Simulation summary

crystal	case	method	binding energy from the Fermi level [eV]	binding energy shift [eV]	initial state part of the shift [eV]	screening part of the shift [eV]
AlB2-type TiB2	B 1s core level, reference: ZrB2, in space group 191	DFT (r2SCAN)	187.58	-0.32	-0.38	0.06